r2SCAN+U predicts that monoclinic CoF₄ [P2₁/c] has a shear modulus G of 15 GPa and a modulus of elasticity in tension of 37 GPa. r2SCAN+U gives tetragonal V₂GaO₄ [I4₁/amd] a shear modulus G of 72 GPa and a modulus of elasticity in tension of 192 GPa. r2SCAN+rVV10 predicts that tetragonal Be₄As₂Te [P4₂/nmc] has a shear modulus G of 55 GPa and a modulus of elasticity in tension of 133 GPa. r²SCAN predicts that hexagonal VCr₂GaN₂ [P6̄m2] has a shear modulus G of 129 GPa and a modulus of elasticity in tension of 317 GPa. r2SCAN+U gives triclinic Ti₁₂Cs₂₃O₃₅ [P1] a shear modulus G of 12 GPa and a modulus of elasticity in tension of 33 GPa. r2SCAN+rVV10 predicts that orthorhombic InPtRhSb [Pmn2₁] has a shear modulus G of 43 GPa and a modulus of elasticity in tension of 115 GPa. r²SCAN gives NaScGaZr2N5 [R3m] a shear modulus G of 84 GPa and a modulus of elasticity in tension of 213 GPa. r²SCAN gives orthorhombic Y₃BO₃N₂ [Pmmm] a shear modulus G of 23 GPa and a modulus of elasticity in tension of 65 GPa. r²SCAN gives tetragonal Nb₅Se₄ [I4/m] a shear modulus G of 54 GPa and a modulus of elasticity in tension of 141 GPa. r²SCAN predicts that monoclinic CaMgPO₄F [C2/c] has a shear modulus G of 46 GPa and a modulus of elasticity in tension of 121 GPa. r²SCAN gives rhombohedral RuSr₃NaO₆ [R3̄c] a shear modulus G of 60 GPa and a modulus of elasticity in tension of 152 GPa. r²SCAN gives orthorhombic SnOs₂B [Pmmn] a shear modulus G of 95 GPa and a modulus of elasticity in tension of 251 GPa. r²SCAN gives orthorhombic MnSi₂ [Fddd] a shear modulus G of 123 GPa and a modulus of elasticity in tension of 298 GPa. r²SCAN gives tetragonal SnNa₄Te₄ [P4̄2₁c] a shear modulus G of 7 GPa and a modulus of elasticity in tension of 19 GPa. r²SCAN predicts that rhombohedral Fe₃MoSc₂ [R3̄m] has a shear modulus G of 60 GPa and a modulus of elasticity in tension of 155 GPa. r2SCAN+rVV10 predicts that Cd2SnSiAs4 [I-4] has a shear modulus G of 29 GPa and a modulus of elasticity in tension of 76 GPa.